Calculated properties

With GGA-PBE, we obtain for MgVHg6 [P-6m2] a density of 12.09 g/cm³, a mean distance to the nearest neighbour of 3.095 Å, a lattice constant a of 6.288 Å, a lattice constant c of 5.130 Å and a mean distance from the V site to its 12 nearest neighbours of 3.132 Å.

Calculations on Zr2PtAg [P4/mmm] (on the lattice of Zr2PtCu) with GGA-PBEsol yield a mean distance to the nearest neighbour of 2.818 Å and a mean distance from the Ag site to its 8 nearest neighbours of 2.862 Å.

Calculations on VSiC2 [P3m1] with rSCAN (remark: doubtful: it includes the strain energy of another functional's geometry) yield a formation energy of -0.09 eV per atom.

Calculations on Ga2PAs [P3m1] with GFN1-xTB (tight binding) yield a volume of 23.2 Å³ per atom.

Calculations on NiAuPd2In2 [P3m1] with BLYP yield a volume of 18.0 Å³ per atom.

Calculations on MgSn2GeO4 [Cm] with HSE06@PBE yield a computed smallest direct gap of 3.047 eV.

Calculations on a two-dimensional structure of VNBr (lattice parameters set to NbNBr values) with GGA-PBE yield a mean distance to the nearest neighbour of 2.212 Å, a height between the outermost atoms of 2.357 Å and a mean distance from the V site to its 3 nearest neighbours of 1.969 Å.

Calculations on GeSiO4 [I-4] (-2.4% (110) biaxial strain) with r²SCAN yield a volume of 14.8 Å³ per atom.